Calculated properties

Within r2SCAN (VASP), Sb on Al's site at the coherent twin boundary on (111) in Al (space group Fm-3m) (remark: this method missed its lab check) is found to have a change in the fault energy per 1% of sites (estimated for a dilute random solution) of -3.7 mJ/m².